{"formula": "clean Ru(101̄0) surface after uptake of 6.5 N atoms/nm²", "case": "0.92 nm² cell", "xc": "r2SCAN+rVV10", "remark": "r2SCAN+rVV10's magnetism here may be an artefact; this method missed its lab check on level shifts", "Φ [eV]": 5.66, "work function change upon surface modification [eV]": 0.80}
{"formula": "HfN(100) slab, initially bare, with F surface coverage of 2.5 atoms per square nanometre", "case": "0.81 nm² cell", "xc": "r2SCAN+rVV10", "Φ [eV]": 3.68, "work function change upon surface modification [eV]": 1.23}